- Cl-terminated Si(001)-(2×1) except at the reaction site, reaction GeH4(g) → GeH3* + H* (dissociative adsorption) at the two atoms of one dimer (bare Si and bare Si), 2.36 nm² supercell: r2SCAN+rVV10 ZPE contribution to the surface reaction barrier E_a, referenced to the adsorbed reactant -0.03 eV, change in the transition-state energy on including ZPE, versus separated reactants 0.01 eV, zero-point energy correction to the adsorption energy before reaction 0.04 eV, ΔZPE of reaction (separated reactants → product) 0.07 eV